crystal & space group & method & result \\
\hline
ordered Mg$_{0.8}$Zn$_{0.2}$O & R-3m & PBEsol & bulk modulus 163 GPa \\
Si3 Zr2 & Fdd2 & PBEsol & elastic Debye temperature 448.4 K \\